Simulation summary

Task: estimate the PBE0-D3(BJ)//ωB97X-D3(BJ) result for the product complex of the gas-phase ligand exchange Mo(CH3)Cl4 + Al(CH3)3 → Mo(CH3)2Cl3 + Al(CH3)2Cl (doublet) (remark: not checked against measurements).
Answer: enthalpy at 298 K relative to the separated reactants -150.8 kJ/mol

Q: What does rev-vdW-DF2 give for the band of the skeletal bend at C bonded to three C and Ru (the higher in wavenumber of 2 such; one mode per cell) at the reacting site after the step Ru(dmbd)(CO)3 → Ru(dmbd)(CO)2* + CO (dmbd = 2,3-dimethylbutadiene) on hydroxylated α-Al2O3(0001), with 15.3 bridging OH per nm² (1.4 nm² cell) (remark: such values missed their lab check in r2SCAN+rVV10; the product may have lower forms)?
A: The harmonic wavenumber is 600 cm-1.

Task: estimate the r2SCAN+rVV10 on rescaled rev-vdW-DF2 geometries result for subsurface interstitial O under the Al-terminated NiAl(100) surface (1.5 O atoms/nm², most stable site 2.15 to 4.3 Å deep) (remark: the same calculation in rev-vdW-DF2 missed its lab check on pure metals; the clean slab may be magnetic).
Answer: absorption energy (O taken from gaseous H2O minus H2, negative if exothermic) 1.46 eV

Task: estimate the DFT (r2SCAN) result for a Zn atom (bonded to 4 O; 3.20 Å from the defect) at interstitial H (charge -1; as H on metal; nearest metals In at 1.8 Å, Zn at 2.5 Å, Zn at 2.6 Å, Zn at 2.7 Å and Zn at 3.2 Å) in amorphous InZnO_x (In/Zn = 1/3) (remark: not checked against measurements; a learned potential made the glass; usually not the lowest form at this charge; without the cell's charged background, about 0.2 eV higher per unit of positive charge; with the core hole its sign may differ).
Answer: initial-state Zn 1s binding-energy shift (relative to its element's mean in the defect-free film) -0.32 eV and initial-state Zn 1s binding-energy shift (relative to the same atom without the defect) 0.00 eV